Computed values

[GFN1-xTB (tight binding)] WZrS3Se in No. 156, neutral S-on-Se antisite defect (SSe), 24 atoms per supercell (remark: doubtful: it relaxed to a cell whose proportions differ from the given one's by over 8%): density of states within about 0.4 eV of the Fermi energy = 0.345 states/eV per atom